DFT results

## cubic NiP₃ [Im3̄]
r²SCAN results
plasma energy ħω_p: 2.7 eV
root-mean-square Fermi velocity: 0.29 ×10⁶ m/s
N(E_F) for both spins: 0.50 per eV per atom
dimensionless electron–phonon coupling (EPC) strength λ: 0.57
transport electron-phonon coupling constant: 0.56
median phonon energy weighted by α_tr²F(ω)/ω: 39 meV